{"compound": "Pt-Co-Ni compound Pt₂Co₃Ni₃", "space_group": "No. 12", "method": "DFT (PBEsol)", "average distance from Ni to its 12 nearest neighbors [Å]": 2.555, "average distance from Co to its 12 nearest neighbors [Å]": 2.555}
{"compound": "Co-Ni-Cu compound CoNi₅Cu₂", "space_group": "No. 6", "method": "DFT (PBEsol)", "average distance from Ni to its 12 nearest neighbors [Å]": 2.459, "average distance from Co to its 12 nearest neighbors [Å]": 2.463}